Compound & Case & Functional & Remark & Result \\
\hline
bare W(110) slab & reaction ZrCp(NMe2)3 → C11H22N3Zr* + H* (by C-H scission; ZrCp(NMe2)3 = (cyclopentadienyl)tris(dimethylamido)zirconium) at a full inhibitor layer of aniline (bound by aniline → C6H6N* + ½ H2; 2.0 per nm²), less one molecule per cell,, 1.48 nm² cell & r2SCAN+rVV10 & not checked against measurements & apparent barrier (transition state vs. separated reactants) -1.41 eV; energy barrier with respect to the adsorbed state 0.25 eV; ΔE_TS = E_TS(with inhibitor) − E_TS(without inhibitor), best site on each surface 2.11 eV; ΔE_r for forming the adsorbed products from the non-interacting reactants -2.71 eV \\
a-SiO2 with an OH site density of 4.1 sites/nm² & reaction [C2H3O2]* + Hf(NEtMe)4 → NEtMe* + [C2H3O2]Hf(NEtMe)3 (Hf(NEtMe)4 = tetrakis(ethylmethylamido)hafnium) at a full inhibitor layer of acetic acid (bound by AcOH + OH* → C2H3O2* + H2O; 3.4 per nm²), 1.45 nm² cell & ωB97M-V//r2SCAN+rVV10 & not checked against measurements; an unconfirmed saddle; one patch of a glass that a learned potential made; the slab has a lower form & apparent barrier (transition state vs. separated reactants) -0.51 eV; energy barrier with respect to the adsorbed state 0.57 eV \\
bare Cu(111) slab & reaction Ta(NMe2)5 → C10H29N5Ta* + H* (by C-H scission; Ta(NMe2)5 = pentakis(dimethylamido)tantalum) at a full inhibitor layer of butanethiol (bound by BuSH → C4H9S* + ½ H2; 6.1 per nm²), 1.48 nm² cell & r2SCAN+rVV10 & not checked against measurements; a surface atom is drawn up, over an unknown barrier; from a constrained structure, not a true saddle & apparent barrier (transition state vs. separated reactants) 4.92 eV; energy barrier with respect to the adsorbed state 5.42 eV; ΔE_TS = E_TS(with inhibitor) − E_TS(without inhibitor), best site on each surface 5.57 eV \\
amorphous Si3N4 with 4.3 NH2 and 4.3 NH per 100 Å² of surface & reaction [C5H9O2]* + Hf(NMe2)4 → NMe2* + [C5H9O2]Hf(NMe2)3 (Hf(NMe2)4 = tetrakis(dimethylamido)hafnium) at a full inhibitor layer of pivalic acid (bound by tBuCOOH + NH2* → C5H9O2* + NH3; 3.4 per nm²), 1.16 nm² cell & HSE06-D3(BJ)//r2SCAN+rVV10 & not checked against measurements; from a constrained structure, not a true saddle; its edge-sharing tetrahedra may be unusually reactive; one patch of a glass that a learned potential made; other bonds change too; the slab has a lower form & apparent barrier (transition state vs. separated reactants) 5.64 eV; energy barrier with respect to the adsorbed state 6.31 eV \\
TiN(100) (clean surface) & reaction MoCl5 → MoCl4* + Cl* at a full inhibitor layer of hexanethiol (bound by HexSH → C6H13S* + ½ H2; 5.6 per nm²), 1.78 nm² cell & rev-vdW-DF2//r2SCAN+rVV10 & not checked against measurements; from a constrained structure, not a true saddle; the inhibitors move aside, over an unknown barrier; the top may be a constrained point on the way into the layer & apparent barrier (transition state vs. separated reactants) 2.55 eV; ΔE_TS = E_TS(with inhibitor) − E_TS(without inhibitor), best site on each surface 7.38 eV \\
a-Al2O3 with an OH site density of 7.2 sites/nm² & reaction Hf(NEtMe)4 → Hf(NEtMe)3* + NEtMe* (Hf(NEtMe)4 = tetrakis(ethylmethylamido)hafnium), 2.22 nm² cell & ωB97M-V//r2SCAN+rVV10 & r2SCAN+rVV10 missed its lab check on barriers; one patch of a glass that a learned potential made; the slab has a lower form & apparent barrier (transition state vs. separated reactants) -0.76 eV \\
otherwise hydrogen-covered 4H-SiC(0001) & reaction SiCl3CH3(g) → SiCl2CH3* + Cl* (dissociative adsorption) at two neighbouring top atoms (bare Si and bare Si), 0.98 nm² cell & HSE06-D3(BJ)//r2SCAN+rVV10 & r2SCAN+rVV10 missed its lab check on barriers; a spin crossing wasn't calculated; its electronic state is in doubt & apparent activation energy (TS relative to the separated reactants) -0.45 eV \\
hydroxylated m-ZrO2(-111) with 4.5 bridging OH/nm² & reaction [C4H9S]* + Ru(tmm)(CO)3 → [C4H9S]Ru(tmm)(CO)2* + CO (Ru(tmm)(CO)3 = tricarbonyl(trimethylenemethane)ruthenium) at a full inhibitor layer of butanethiol (bound by BuSH + OH* → C4H9S* + H2O; 3.0 per nm²), 1.33 nm² cell & rev-vdW-DF2//r2SCAN+rVV10 & not checked against measurements; an unconfirmed saddle & apparent barrier (transition state vs. separated reactants) 1.10 eV; energy barrier with respect to the adsorbed state 1.73 eV \\
bare Ru(0001) & reaction HfCp(NMe2)3 → C11H22HfN3* + H* (by C-H scission; HfCp(NMe2)3 = (cyclopentadienyl)tris(dimethylamido)hafnium) at a full inhibitor layer of thiophene (bound by thiophene → C4H4S*; 2.5 per nm²), 1.57 nm² cell & optB88-vdW//r2SCAN+rVV10 & not checked against measurements & apparent barrier (transition state vs. separated reactants) -0.22 eV; energy barrier with respect to the adsorbed state 0.89 eV; ΔE_TS = E_TS(with inhibitor) − E_TS(without inhibitor), best site on each surface 1.95 eV; ΔE_r for forming the adsorbed products from the non-interacting reactants -0.28 eV \\
a-SiCN:H (39 at.% H, Si36N22C28H54) & reaction Si-N + H2 → Si-H + H-N of one molecule with one Si-N bond, at one 1.79 Å bond picked for a low transition state, with the attacked Si bonded to 1 N and 3 C, and the leaving N to 3 Si at angles of 106° and 115° to the bond & rev-vdW-DF2 on r2SCAN+rVV10 geometries & barely checked against measurements; the glass is a bond-switching model; other bonds change too; probably about 0.2 eV too low, to judge by coupled cluster on molecules; the highest of 2 saddles & TS energy (relative to the isolated molecule and bare glass) 1.60 eV; activation energy E_a from the lowest-energy pre-reaction state at the bond 1.73 eV \\
bare Mo(110) slab & reaction Mo(cht)(CO)3 → Mo(cht)(CO)2* + CO* (Mo(cht)(CO)3 = tricarbonyl(cycloheptatriene)molybdenum) at a full inhibitor layer of aniline (bound by aniline → C6H6N* + ½ H2; 2.6 per nm²), 1.54 nm² cell & r2SCAN+rVV10 & not checked against measurements; a higher saddle may lie on the way; from a constrained structure, not a true saddle & apparent barrier (transition state vs. separated reactants) 1.17 eV; energy barrier with respect to the adsorbed state 1.91 eV; ΔE_TS = E_TS(with inhibitor) − E_TS(without inhibitor), best site on each surface 6.77 eV \\
a-HfO2 with an OH site density of 6.7 sites/nm² & reaction O-H* + Hf(MeCp)2Me(OMe) → O-Hf(MeCp)2(OMe)* + CH4 (Hf(MeCp)2Me(OMe) = methoxo(methyl)bis(methylcyclopentadienyl)hafnium) at a full inhibitor layer of aniline (bound by aniline + OH* → C6H6N* + H2O; 4.2 per nm²), less one molecule per cell,, 1.19 nm² cell & ωB97M-V//r2SCAN+rVV10 & not checked against measurements; a surface atom is drawn up, over an unknown barrier; an unconfirmed saddle; one patch of a glass that a learned potential made & apparent barrier (transition state vs. separated reactants) 1.51 eV; energy barrier with respect to the adsorbed state 2.63 eV; ΔE_TS = E_TS(with inhibitor) − E_TS(without inhibitor), best site on each surface 2.00 eV \\
bare Co(0001) slab & reaction [C5H7O2]* + MoCl5 → Cl* + [C5H7O2]MoCl4* at a full inhibitor layer of acetylacetone (enol) (bound by Hacac → C5H7O2* + ½ H2; 2.7 per nm²), 1.47 nm² cell & r2SCAN+rVV10 & not checked against measurements; from a constrained structure, not a true saddle; the top may be a constrained point on the way into the layer & apparent barrier (transition state vs. separated reactants) -0.45 eV \\